WS2 (6L, AbA-BcB-AbA-BcB-CaC-BcB), site letters run upward through the stack, cations lowercase and anions uppercase / r2SCAN+rVV10 (remark: not checked against measurements) / contribution of layer 6 from the bottom to the valence band maximum: 7 % / vacuum-aligned CBM at fractional position 0.53 along Γ→K (top-side vacuum reference): -4.087 eV / fraction of the CBM state localized on layer 1 from the bottom: 9 % / fraction of the CBM state localized on layer 2 from the bottom: 21 % / fraction of the CBM state localized on layer 3 from the bottom: 38 % / fraction of the CBM state localized on layer 4 from the bottom: 22 %